Simulation summary

| Compound | Symmetry | Case | Functional | net magnetic moment μ [μB/atom] |
|---|---|---|---|---|
| EuCu2Zn3 | Pnma | - | PBE+U | 1.22 |
| FeMnPtNi | Pmmm | +3% biaxial strain in the (001) plane, other dimensions held | DFT (PBEsol) | 0.00 |
| ordered Na0.5Li0.5Mn2O4 | Pmmn | - | DFT (r2SCAN) | 1.00 |
| W2Mn3Si | P63/mmc | - | SCAN | 0.81 |